DFT results

| crystal | symmetry | method | result | experimental value |
|---|---|---|---|---|
| HfNI | R-3m | HSE06 | high-frequency relative permittivity 6.06; refractive index (RI) 2.46; Δn 0.193; reflectivity below the band gap 0.178; electronic polarizability αe 9.26 Å³ per formula unit | - |
| C3H3LiMnO6 | P213 | r2SCAN+U+rVV10 and HSE06 | high-frequency relative permittivity 2.28; ionic dielectric constant ε_ion 2.44; refractive index (RI) 1.51; Δn 0.000; reflectivity below the band gap 0.041; electronic polarizability αe 11.6 Å³ per formula unit | - |
| YWO4 | C2 | r2SCAN+U and HSE06 | high-frequency relative permittivity 5.98; ionic dielectric constant ε_ion 15.8; refractive index (RI) 2.45; Δn 0.355; reflectivity below the band gap 0.176; electronic polarizability αe 10.9 Å³ per formula unit | - |
| hexagonal strontium aluminate | P63 | r2SCAN | high-frequency relative permittivity 2.75; ionic dielectric constant ε_ion 7.36; refractive index (RI) 1.66; Δn 0.011; reflectivity below the band gap 0.062; electronic polarizability αe 8.47 Å³ per formula unit | SrAl2O4 (P21): refractive index = 1.649 (at 589 nm, least principal value) |
| AgGaAl4S8 | P-42m | HSE06 | high-frequency relative permittivity 4.71; refractive index (RI) 2.17; Δn 0.021; reflectivity below the band gap 0.136; electronic polarizability αe 40.1 Å³ per formula unit | - |
| EuHgSnS4 | Ama2 | PBEsol+U | high-frequency relative permittivity 7.04; ionic dielectric constant ε_ion 7.37; refractive index (RI) 2.65; Δn 0.448; reflectivity below the band gap 0.205; electronic polarizability αe 27.9 Å³ per formula unit | - |
| Ba3Al10TiO20 | C2/m | HSE06 | high-frequency relative permittivity 3.05; refractive index (RI) 1.75; Δn 0.049; reflectivity below the band gap 0.074; electronic polarizability αe 40.8 Å³ per formula unit | - |
| petalite (LiAlSi4O10) | - | HSE06 | high-frequency relative permittivity 2.23; refractive index (RI) 1.49; Δn 0.012; reflectivity below the band gap 0.039; electronic polarizability αe 14.8 Å³ per formula unit | refractive index = 1.51 (petalite, at 589 nm, single value); LiAlSi4O10 (petalite): size of the birefringence = 0.012 (at 589 nm) |